DFT-r2SCAN predicts that the (0001) facet of hexagonal InNi3 in No. 194 (6.2 Å thick film) has a mean nearest-neighbour distance of 2.514 Å, an extent of the slab's atomic coordinates along the surface normal of 4.612 Å and a closest atom–atom distance of 2.474 Å.
DFT-PBEsol gives the (100) facet of tetragonal Al4Nb2La in No. 139 (10.5 Å thick film) a DOS near E_F (about ±0.2 eV) of 0.716 states/eV per atom.
DFT-r2SCAN predicts that the (001) facet of tetragonal FeHfGe in No. 129 (12.4 Å thick film) has a vacuum work function of 3.5 eV.
DFT-PBEsol predicts that the (100) facet of orthorhombic CdPb3S4 in No. 44 (6.1 Å thick film) has a valence band maximum below the vacuum level of 4.8 eV.